DFT results

MgPb2S2Se (Imm2, no. 44), (100)-plane biaxial strain: +1% by GLLB-SC → effective mass of electrons 0.28 m_0
TlAlAs2 (P4/mmm, no. 123), under 1.5 GPa pressure by GGA-PBEsol → atomic volume 20.7 A^3/atom
FeCoGeSi (P21) by PET-OMat-S (machine-learned potential) (remark: without LO-TO splitting) → ω_max(Γ) 418 cm-1
TiMoRu2 (P4/mmm, no. 123), uniaxially strained by +3% along [001] by PET-OMAD-S (machine-learned potential) → energy relative to the unstrained structure 7.974 meV per atom, applied uniaxial stress (σ > 0 for tension) 5.913 GPa